Calculated properties

## Y2ScAg2 in P4/mbm, tetragonal
r2SCAN results
formation energy: -0.20 eV per atom

## GaNb2S4 in Imm2, orthorhombic
r2SCAN results
formation energy: -1.08 eV per atom